| compound | case | theory | remark | result |
|---|---|---|---|---|
| BH<sub>2</sub>OC(CH<sub>3</sub>)(CHC(CH<sub>3</sub>)(O)) on the (111) surface of molybdenum | - | rev-vdW-DF2 | - | longest O-C bond length in the adsorbate 1.46 angstrom; largest C-C bond length inside the adsorbate 1.52 angstrom |
| BH<sub>2</sub>OC(CH<sub>3</sub>)(CHC(CH<sub>3</sub>)(O)) on the (211) surface of rhodium | - | rev-vdW-DF2 | some starts fell apart, so it may be short-lived | longest O-C bond length in the adsorbate 1.42 angstrom; largest C-C bond length inside the adsorbate 1.52 angstrom |
| CO2 adsorbed on Ru(0001) precovered with 5.9 O per nm² | 1.02 nm² cell | rev-vdW-DF2 | - | longest O-C bond length in the adsorbate 1.18 angstrom |
| BH<sub>2</sub>OC(CH<sub>3</sub>)(CHC(CH<sub>3</sub>)(O)) on the (211) surface of iridium | - | rev-vdW-DF2 | a bond is so stretched that an adsorbate may be little more than its pieces; some starts fell apart, so it may be short-lived | longest O-C bond length in the adsorbate 1.41 angstrom; largest C-C bond length inside the adsorbate 1.50 angstrom |